First-principles data

Q: What does WC give for TaV2MoO6 [R3] (at 5 GPa) (remark: doubtful)?
A: The magnetic moment is 0.3 Bohr magnetons per atom.

Task: estimate the r2SCAN meta-GGA result for Mg$_3$Cd$_3$S$_5$Se [P3m1].
Answer: direction-averaged hole mass m$_h$ (harmonic mean) 0.608 m₀